Formula & Method & Remark & Formation energy taking CH4(g), H2O(g) and H2(g) as reference states [eV] \\
\hline
CHC(C)OH on Ir(100) & optB88-vdW//rev-vdW-DF2 & the same calculation in rev-vdW-DF2 missed its lab check & 3.04 \\